- missing zirconium atom on the C49 ZrSi2(001) surface terminated by a mixed silicon–zirconium layer, ideal cut: r2SCAN + transition-state theory with r2SCAN vibrations (remark: this method missed its lab check on pure metals' adatoms; its lowest form is Si vacancy plus Si on Zr's site; a lower path may exist; a lower form of the defect may exist; may not be converged with the cell's size; this ideal face wouldn't be stable in equilibrium; an unusually large prefactor, for which the harmonic approximation is untested) log10 of the defect's own diffusion coefficient in cm²/s at 300 °C (along [100]) -20.9, log10 of the surface mass-transport diffusivity δD in cm³/s at 100 °C (along [100], stoichiometric crystal) -43.5, log10 of the surface mass-transport diffusivity δD in cm³/s at 300 °C (along [100], stoichiometric crystal) -31.0, log10 of the surface mass-transport diffusivity δD in cm³/s at 400 °C (along [100], stoichiometric crystal) -27.5
- Al3Ta in I4/mmm, Al vacancy, D022 structure: r2SCAN + transition-state theory with r2SCAN vibrations (remark: this method missed its lab check on diffusion in compounds) log10 of the defect's own diffusion coefficient in cm²/s at 300 °C (in the basal plane) -11.8
- Si vacancy on Si-terminated fluorite NiSi2(311), ideal cut, lowest-energy termination: RPBE + transition-state theory with r2SCAN vibrations (remark: the same calculation in r2SCAN missed its lab check on pure metals' adatoms; a lower form of the defect may exist; this ideal face wouldn't be stable in equilibrium) log10 of the defect's own diffusion coefficient in cm²/s at 300 °C (along [0-11]) -7.9
- RhSi in P213, Si–vacancy pair on the Rh sublattice: RPBE + transition-state theory with r2SCAN vibrations (remark: the same calculation in r2SCAN missed its lab check on diffusion in compounds; a lower path may exist) log10 of the defect's own diffusion coefficient in cm²/s at 300 °C -22.8